Computed values

Crystal  Space group  Functional  ΔEf [eV per atom]  measured
ordered RbNa0.5Li0.5Te  P-4m2, #115  DFT (r2SCAN)  -1.22  -
Y2BiO2  I4/mmm, #139  DFT-PBE  -2.69  -
Ti3Ni3ZnSi2  P-62m, #189  DFT (r2SCAN)  -0.64  -
KSr2GdS4  I4/mmm, #139  DFT (r2SCAN)  -2.23  -
SrMn4O5  C2/c, #15  r²SCAN+U  -2.15  -
BaV2H6  Fd-3m, #227  DFT (r2SCAN)  -0.44  -
LiGeBO3  P-3, #147  hybrid DFT (HSE06)  -2.04  -
Mn4NiRh2Pd  P4/mmm, #123  DFT (r2SCAN)  -0.42  -
barium carbide  Pa-3, #205  DFT-PBE  0.07  BaC2 (I4/mmm): formation enthalpy -18 kcal/mol (298 K)
TaV2Al3Si3  C2, #5  DFT-PBE  -0.32  -
bismuth trifluoride  R-3c, #167  r²SCAN+rVV10  -2.52  BiF3 (phase not stated): formation enthalpy -216 kcal/mol (298 K)
TaIrB2  Pnma, #62  DFT-PBE  -0.48  -
K2Fe3As4  Ibam, #72  DFT (r2SCAN)  -0.30  -
Ta7Ir6B7  P-6, #174  DFT-PBE  -0.66  -
LiGa3  Pm-3m, #221  DFT (r2SCAN)  -0.16  -
germanium dioxide  I-43m, #217  DFT (r2SCAN)  -1.72  GeO2 (phase not stated): formation enthalpy -131.7 kcal/mol (298 K)